Sc2GeTe in R-3m was studied in r2SCAN+rVV10, where its volume equals 23.1 Å³/atom.
Within r2SCAN, chalcopyrite CdSnAs2 in I-42d is found to have a bulk modulus of 55 GPa.